DFT results

Q: What does r2SCAN+U give for V₁₂O₂₉ (space group C2/m, #12)?
A: The shear modulus μ is 43 GPa and the E is 111 GPa.

Task: estimate the r²SCAN result for ZnAlPSe (space group R3m, #160).
Answer: formation energy E_f of the most favorable swap defect between two different elements 0.42 eV

Q: What does r²SCAN give for Na₃VSe₄ (space group I-43m, #217)?
A: The density is 3.66 g/cc and the E_coh is 3.33 eV atom⁻¹.

Task: estimate the r2SCAN+rVV10 result for half-Heusler MgPtSb.
Answer: compression modulus 109 GPa